Q: What does GGA-PBEsol give for Si2GeO6 (C222, no. 21) (under biaxial strain of -2.4% in the (001) plane)?
A: The longest center-to-vertex distance in the Ge coordination polyhedron is 1.727 Å and the strain along the (001) plane normal is 2.906 %.

Q: What does PET-OMAD-S+D3(BJ) (machine-learned potential) give for CdBe3SSe3 (R3m, no. 160)?
A: The C44 is 30.81 GPa, the ν (Hill average) is 0.305, the longitudinal sound velocity vl (polycrystalline) is 5.118 km s⁻¹, the S-wave velocity of the polycrystalline material is 2.710 km s⁻¹ and the Debye temperature from elastic wave velocities is 343.1 K.

Task: estimate the optB88-vdW result for TaGe (P63/mmc) (remark: doubtful).
Answer: Fermi-level density of states 0.900 states/eV per atom and mean magnitude of the group velocity on the Fermi surface 3.652 10⁵ m/s

Q: What does GGA-PBEsol give for titanium tungsten carbide (TiWC) (P3m1, no. 156) (under biaxial strain of +2% in the (10-10) plane)?
A: The average volume per atom is 12.6 Å3/atom.